formula & space group & system & functional & remark & result \\
\hline
NaPdPSe₄ & I4/mcm, tetragonal & (100) plane strained biaxially by -0.5% & DFT (PBEsol) & - & direction-averaged hole mass m_h (harmonic mean) 1.039 m_e; E(ε) − E(0) 0.333 meV/atom; mean in-plane stress (negative in compression) -0.329 GPa \\
Cd₃MgSn₂O₈ & Pm, monoclinic & (100) plane strained biaxially by -1% & DFT (PBEsol) & doubtful & direction-averaged hole mass m_h (harmonic mean) 2.715 m_e \\
YSc₆InN₈ & Cmmm, orthorhombic & (001) plane strained biaxially by +1.5% & vdW-DF-cx & - & direction-averaged hole mass m_h (harmonic mean) 0.376 m_e; E(ε) − E(0) 7.203 meV/atom; mean in-plane stress (negative in compression) 6.292 GPa \\
GaB₄N₅ & R3m, rhombohedral & (101̄0)-plane biaxial strain: +2%, cell clamped out of plane & GFN1-xTB (tight binding) & - & direction-averaged hole mass m_h (harmonic mean) 2.863 m_e; E(ε) − E(0) 12.18 meV/atom; mean in-plane stress (negative in compression) 13.25 GPa \\
Tl₃GeF₇ & P4/mbm, tetragonal & (001) plane strained biaxially by +0.8% & DFT (PBEsol) & - & direction-averaged hole mass m_h (harmonic mean) 1.169 m_e; E(ε) − E(0) -0.018 meV/atom; mean in-plane stress (negative in compression) 0.284 GPa \\
CsPbBrCl2 & P4/mmm & - & DFT (PBEsol) & - & direction-averaged hole mass m_h (harmonic mean) 0.160 m_e; G_H 9.68 GPa; E_Hill 25.59 GPa; c11 58.10 GPa; c12 8.52 GPa \\
Sb₂CO₅ & Imm2, orthorhombic & at 4.5 GPa & PBE+D3(BJ) & doubtful & direction-averaged hole mass m_h (harmonic mean) 1.303 m_e \\
lead scandium antimonate & Amm2, orthorhombic & - & RPBE & - & direction-averaged hole mass m_h (harmonic mean) 1.601 m_e \\
BaGaAlTe₄ & I222, orthorhombic & - & DFT-LDA & - & direction-averaged hole mass m_h (harmonic mean) 0.288 m_e \\
ZnSn₂CdO₄ & Cm, monoclinic & lattice fixed to that of ZnSn₂GeO₄ & DFT (PBEsol) & doubtful & direction-averaged hole mass m_h (harmonic mean) 0.548 m_e \\
zircon lutetium vanadate & - & +1.5% uniaxial strain parallel to [001] & DFT (PBE) & - & direction-averaged hole mass m_h (harmonic mean) 5.112 m_e; E(ε) − E(0) 2.100 meV/atom; applied uniaxial stress (σ > 0 for tension) 3.359 GPa \\
ordered In₀.₇₅Ga₀.₂₅S & P3m1, trigonal & - & PBE+D3(BJ) & - & direction-averaged hole mass m_h (harmonic mean) 0.288 m_e; G_H 18.00 GPa; E_Hill 45.13 GPa; c11 80.31 GPa; c12 26.29 GPa \\
ThCdSe₃ & Cmcm, orthorhombic & - & DFT-LDA & doubtful & direction-averaged hole mass m_h (harmonic mean) 0.266 m_e \\
BaSnHf₂O₆ & P4/mmm, tetragonal & - & DFT (PBEsol) & doubtful & direction-averaged hole mass m_h (harmonic mean) 0.833 m_e \\
Li₃SrAlTe₄ & P4̄3m, cubic & - & DFT (PBE) & - & direction-averaged hole mass m_h (harmonic mean) 0.826 m_e \\
In₂GaAlO₆ & P6̄m2, hexagonal & lattice fixed to that of Sc₂GaAlO₆ & RPBE & doubtful & direction-averaged hole mass m_h (harmonic mean) 1.731 m_e \\
Sr₂ZrPbO₆ & P4/mmm, tetragonal & - & DFT (PBE) & doubtful & direction-averaged hole mass m_h (harmonic mean) 0.844 m_e \\
AlBNAs & R3m, rhombohedral & - & DFT-LDA & doubtful: the gap is so narrow that the bands may be inverted & direction-averaged hole mass m_h (harmonic mean) 0.314 m_e \\
NbS₂Cl₂ & C2/m, monoclinic & - & r2SCAN meta-GGA & - & direction-averaged hole mass m_h (harmonic mean) 2.115 m_e \\
SiSbAsO7 & P63 & at 5 GPa & rev-vdW-DF2 & - & direction-averaged hole mass m_h (harmonic mean) 2.230 m_e \\
GaAl₅P₃As₃ & P3m1, trigonal & (0001) plane strained biaxially by -1% & PBEsol+D3(BJ) & - & direction-averaged hole mass m_h (harmonic mean) 0.302 m_e; E(ε) − E(0) 2.431 meV/atom; mean in-plane stress (negative in compression) -1.832 GPa \\
Pb₃HfTi₂O₉ & P4mm, tetragonal & - & DFT (PBEsol) & - & direction-averaged hole mass m_h (harmonic mean) 0.495 m_e \\
Y₃ScO₆ & R3, rhombohedral & - & DFT (PBE) & doubtful & direction-averaged hole mass m_h (harmonic mean) 1.602 m_e \\
H₄SnN₂F₂ & C2/m, monoclinic & +0.75% shear deformation between [001] and [010] & rev-vdW-DF2 & doubtful & direction-averaged hole mass m_h (harmonic mean) 1.027 m_e \\